Computed values

r²SCAN predicts that orthorhombic CrSn7O16(10-1) in #71 has a γ_surf of 1.13 J m-2.
r²SCAN predicts that monoclinic AgGe3Te4(111) in #6 has a γ_surf of 0.28 J m-2.
r²SCAN predicts that orthorhombic YRhO3(110) in #62 has a γ_surf of 2.02 J m-2.
r²SCAN gives orthorhombic Sr2ZnS3(111) in #62 a γ_surf of 0.65 J m-2.
r²SCAN predicts that tetragonal ScGa15Al16As32(103) in #121 (remark: may be polar) has a γ_surf of 1.05 J m-2.
r²SCAN predicts that hexagonal Zr5Sb3S(10-11) in #193 has a γ_surf of 1.12 J m-2.
LDA gives the (111) surface of MnP-type IrSi in Pnma a γ_surf of 2.28 J m-2.
r²SCAN predicts that orthorhombic Ba5(BO3)3Cl(111) in #20 (remark: may be polar) has a γ_surf of 0.74 J m-2.
r²SCAN gives triclinic Sc7Al8TaF48(01-1) in #2 (remark: may be polar) a γ_surf of 0.78 J m-2.
r²SCAN predicts that the (310) surface of MgZn4O5 in Cmc21 has a γ_surf of 1.24 J m-2.
r2SCAN+rVV10 predicts that the (011) facet of orthorhombic cerium diantimonide (CeSb2) in #64 has a γ_surf of 0.85 J m-2.
r²SCAN gives cubic Nb6IrGa(110) in #200 a γ_surf of 2.70 J m-2.
r²SCAN gives the (10-12) surface of Ti2SnO6 in P-31m a γ_surf of 1.02 J m-2.
r²SCAN gives the (001) surface of Pd4Au in Immm a γ_surf of 1.56 J m-2.
r²SCAN predicts that monoclinic Y3GeN2(201) in #12 has a γ_surf of 1.01 J m-2.
r²SCAN gives triclinic Sr16GeSi7O32(10-1) in #1 a γ_surf of 0.95 J m-2.